{"compound": "Pt4Cu3", "space_group": "I4/mmm", "method": "DFT-HSE06", "calculated VBM–CBM gap [eV]": 0.0}
{"compound": "Sr2FeO3Cl", "space_group": "P4/nmm", "system": "on the lattice of Ca2FeO3Cl", "method": "r2SCAN+D3(BJ)", "average nearest-neighbor distance ⟨dNN⟩ [Å]": 2.195, "first-shell ⟨d⟩ at the Sr site [Å]": 2.458}